Calculated properties

[r²SCAN] spinel MnCr2S4 (space group Fd-3m): ΔHf = -1.11 eV atom⁻¹
[HSE06] CaZr2O5 (space group Cmcm): ΔHf = -3.48 eV atom⁻¹